Compound, System, Method, Remark, Result
α-cristobalite SiO2(101) with 4.9 single Si-OH groups per nm², "reaction O-Co(iPr-amd)* + H2O → O-Co(OH)* + HiPr-amd (co-reactant's ligand exchange; following O-H* + Co(iPr-amd)2 → O-Co(iPr-amd)* + HiPr-amd; the grafted Co is bonded to one O and one OH of the surface; iPr-amd = N,N'-diisopropylacetamidinato), 1.63 nm² surface cell", r²SCAN+rVV10, the reference surface isn't in its lowest form; the reference surface relaxed to a lower form, "d(H–N) at the TS (bond formed) 1.44 Å; d(Co–O) at the TS (bond formed) 2.00 Å; d(O–H) at the TS (bond cleaved) 1.11 Å; transition-state interatomic distance of the Co–N bond broken in the reaction, smaller of two values 1.97 Å; TS bond length of the longer of the two Co–N bonds that are cleaved 2.68 Å; lower bound on the imaginary frequency of the transition state 128 cm^-1"
hydroxylated monoclinic HfO2 (-111) with terminal and bridging OH densities of 2.3 and 2.3 nm⁻² respectively, "reaction O-H* + O-SiH(NMe2)2* → (O)2SiH(NMe2)* + HNMe2 (later ligand exchange; following O-H* + SiH(NMe2)3 → O-SiH(NMe2)2* + HNMe2; the grafted Si is bonded to one O of the surface), 1.31 nm² supercell", r²SCAN+rVV10, other bonds change too, TS bond length of the new H-N bond 1.32 Å; TS bond length of the new Si-O bond 1.83 Å; TS bond length of the scissile O-H bond 1.21 Å; TS bond length of the scissile Hf-N bond 3.32 Å; TS bond length of the scissile Si-N bond 1.83 Å; lower bound on the imaginary frequency of the transition state 818 cm^-1